First-principles data

[HSE06-D3(BJ)//r2SCAN+rVV10] H-covered AlN(000-1), neutral Sc atom on Al's site, 0.75 ML H (per top-layer atom), cell area 1.00 nm² (remark: r2SCAN+rVV10 missed its lab check): segregation energy from the sixth atomic layer to the second atomic layer (negative if favourable) = 0.08 eV, segregation energy from the sixth atomic layer to the fourth atomic layer (negative if favourable) = -0.20 eV
[RPBE//r2SCAN+rVV10] H-covered GaN(000-1) surface, neutral Y atom on Ga's site, 3/4 ML H, 1.05 nm² supercell (remark: r2SCAN+rVV10 missed its lab check): segregation energy from the sixth atomic layer to the second atomic layer (negative if favourable) = -0.25 eV